Simulation summary

We ran transition-state theory on rev-vdW-DF2//r2SCAN+rVV10 on Mo(CO)6 adsorbed on amorphous HfO2 with 6.7 F per nm² (1.19 nm² cell, gas at 10 Pa) (remark: not checked against measurements; includes a rearrangement of the surface; one patch of a glass that a learned potential made; the slab has a lower form) and found that its base-10 logarithm of the equilibrium fractional coverage of the intact adsorbate at 250 °C, without reactions is -7.8.
When bis(ethylcyclopentadienyl)ruthenium adsorbed on a full inhibitor layer of p-toluidine (bound by toluidine → C7H8N* + ½ H2; 5.6 per nm²) on clean TiN(100) (1.78 nm² supercell, gas pressure 10 Pa) is calculated with transition-state theory on rev-vdW-DF2//r2SCAN+rVV10 (remark: not checked against measurements; with estimated vibrations), the base-10 logarithm of the equilibrium fractional coverage of the intact adsorbate at 250 °C, without reactions is -10.3.
We ran transition-state theory on optB88-vdW//r2SCAN+rVV10 on Mo(CO)6 adsorbed on a full inhibitor layer of (dimethylamino)dimethyl(octyl)silane (bound by SiMe2(nOct)(NMe2) → SiC11H26N* + CH3*; 1.3 per nm²) on clean (110) facet of W (1.48 nm² supercell, gas pressure 10 Pa) (remark: not checked against measurements; it binds more strongly between the inhibitors; with estimated vibrations) and found that its base-10 logarithm of the equilibrium fractional coverage of the intact adsorbate at 250 °C, without reactions is -5.3.
We ran transition-state theory on optB88-vdW//r2SCAN+rVV10 on HfCl4 adsorbed on a full inhibitor layer of phenylphosphonic acid (bound by PhPO3H2 + OH* → PC6H6O3* + H2O; 3.4 per nm²) on amorphous SiO2 surface with an OH density of 4.1 nm⁻² (1.45 nm² supercell, gas pressure 10 Pa) (remark: not checked against measurements; one patch of a glass that a learned potential made; the slab has a lower form; with estimated vibrations) and found that its base-10 logarithm of the equilibrium fractional coverage of the intact adsorbate at 250 °C, without reactions is -0.1.